Calculated properties

WCo3Al2 [P4/mmm]; HSE; volume: 11.5 Å³/atom